First-principles data

Q: What does r2SCAN meta-GGA give for Li2O in Pnma (-1.5% biaxial strain in the (100) plane) (remark: doubtful)?
A: The hole effective mass (harmonic mean over directions) is 1.529 mₑ.

Task: estimate the DFT-LDA result for Ga2Te5 in I4/m (+3% uniaxial deformation along [100], cell otherwise fixed) (remark: doubtful).
Answer: hole effective mass (harmonic mean over directions) 0.432 mₑ

Task: estimate the rVV10 result for SnCl3F3Si in C2/m (remark: doubtful).
Answer: hole effective mass (harmonic mean over directions) 3.310 mₑ

Q: What does GLLB-SC give for Y2SeO6 in I-42m ((110) plane strained biaxially by -3%, remaining dimensions unchanged) (remark: doubtful)?
A: The hole effective mass (harmonic mean over directions) is 1.872 mₑ.

Task: estimate the DFT (PBEsol) result for CsLaSn2O6 in P4/mmm (remark: doubtful).
Answer: hole effective mass (harmonic mean over directions) 2.037 mₑ

Q: What does SCAN give for SeO2 in P212121 (applied [100]–[001] shear of +1.2%)?
A: The hole effective mass (harmonic mean over directions) is 7.573 mₑ.

Task: estimate the DFT-LDA result for ScC3O6H3 in R3m (remark: doubtful).
Answer: hole effective mass (harmonic mean over directions) 1.470 mₑ

Task: estimate the rev-vdW-DF2 result for Sc2H2ClBr3 in P3m1.
Answer: hole effective mass (harmonic mean over directions) 2.150 mₑ

Task: estimate the DFT (PBEsol) result for CsScCdCl6 in P312 (remark: doubtful).
Answer: hole effective mass (harmonic mean over directions) 6.459 mₑ

Task: estimate the mBJ result for YLuSi2O7 in C2 (lattice parameters set to YLuGe2O7 values) (remark: doubtful).
Answer: hole effective mass (harmonic mean over directions) 3.785 mₑ

Q: What does HSE06 hybrid DFT give for NdCu2BiO2Se2 in P4mm (remark: doubtful)?
A: The hole effective mass (harmonic mean over directions) is 1.355 mₑ.

Task: estimate the mBJ result for MgZnNa4Si2Se8 in Amm2 (external pressure of 1 GPa) (remark: doubtful).
Answer: hole effective mass (harmonic mean over directions) 1.231 mₑ

Q: What does r2SCAN meta-GGA give for Pb4Zr3TiO12 in P4/mmm (external pressure of 2 GPa)?
A: The hole effective mass (harmonic mean over directions) is 0.496 mₑ.

Q: What does DFT-LDA give for Be3Cd3SeTe5 in P3m1 (lattice parameters set to Be3Zn3SeTe5 values)?
A: The hole effective mass (harmonic mean over directions) is 0.355 mₑ.

Q: What does DFT (PBEsol) give for SrSiNbVO8 in P3 (remark: doubtful)?
A: The hole effective mass (harmonic mean over directions) is 2.089 mₑ.

Q: What does rVV10 give for C5H5ClIN in P21/m (-2.25% uniaxial strain along [001]) (remark: doubtful)?
A: The hole effective mass (harmonic mean over directions) is 2.953 mₑ.

Task: estimate the DFT (PBEsol) result for Mg3ZnIn2P2N8 in P1 (remark: doubtful).
Answer: hole effective mass (harmonic mean over directions) 1.290 mₑ

Task: estimate the r2SCAN meta-GGA result for InGa3Al3As7 in R3m (biaxial ε_∥ = -2.25%, (0001) plane).
Answer: hole effective mass (harmonic mean over directions) 0.262 mₑ, strain energy E_s 12.56 meV atom⁻¹ and ⟨σ_∥⟩ (tension positive) -3.926 GPa

Q: What does rev-vdW-DF2 give for H5NCl2 in Imm2 (+3.6% shear strain between [010] and [001]) (remark: doubtful)?
A: The hole effective mass (harmonic mean over directions) is 4.290 mₑ.

Q: What does DFT-LDA give for HfSn4Se10 in P-3m1?
A: The hole effective mass (harmonic mean over directions) is 0.735 mₑ.

Task: estimate the DFT (PBEsol) result for MgWN2 in P63/mmc (-1% biaxial strain in the (0001) plane).
Answer: hole effective mass (harmonic mean over directions) 0.379 mₑ, strain energy E_s 5.041 meV atom⁻¹ and ⟨σ_∥⟩ (tension positive) -7.765 GPa

Task: estimate the r2SCAN+D3(BJ)-ATM result for C2H3N in P21/c (external pressure of 1.5 GPa) (remark: doubtful).
Answer: hole effective mass (harmonic mean over directions) 3.819 mₑ

Task: estimate the AM05 result for NiAs-type BaO (biaxial ε_∥ = -3%, (10-10) plane) (remark: doubtful).
Answer: hole effective mass (harmonic mean over directions) 0.775 mₑ

Q: What does TASK give for InGaTe2 in P3m1?
A: The hole effective mass (harmonic mean over directions) is 0.299 mₑ.

Q: What does r2SCAN+D3(BJ)-ATM give for C10H10Br4N2Zn in P21/c (lattice parameters set to C10H10Cl4N2Zn values) (remark: doubtful)?
A: The hole effective mass (harmonic mean over directions) is 3.518 mₑ.

Task: estimate the r2SCAN meta-GGA result for SrCaFeN2 in C2/m.
Answer: hole effective mass (harmonic mean over directions) 2.085 mₑ and maximum atom-resolved spin moment 2.817 μB

Task: estimate the r2SCAN meta-GGA result for TiSiC2 in R3m (R3m ordering, 38% unlike pairs) (remark: doubtful).
Answer: hole effective mass (harmonic mean over directions) 0.761 mₑ

Task: estimate the r2SCAN meta-GGA result for keatite (SiO2) (remark: doubtful).
Answer: hole effective mass (harmonic mean over directions) 3.155 mₑ

Task: estimate the LAK result for K4Au2PBi in Amm2 (+2% uniaxial strain along [100], other dimensions held) (remark: doubtful).
Answer: hole effective mass (harmonic mean over directions) 1.251 mₑ

Task: estimate the r2SCAN+D3(BJ) result for Sr3Bi2O4Te2 in R-3m.
Answer: hole effective mass (harmonic mean over directions) 0.256 mₑ, polycrystalline shear modulus in the Voigt-Reuss-Hill approximation 20.95 GPa, Young's modulus E in the Hill approximation 55.14 GPa, elastic stiffness coefficient c11 107.2 GPa and elastic stiffness coefficient c12 55.62 GPa

Q: What does MGGAC give for PbF4 in C2/c (remark: doubtful)?
A: The hole effective mass (harmonic mean over directions) is 2.877 mₑ.

Q: What does r2SCAN meta-GGA give for Rb4AuI2Cl in P-1 (remark: doubtful)?
A: The hole effective mass (harmonic mean over directions) is 3.516 mₑ.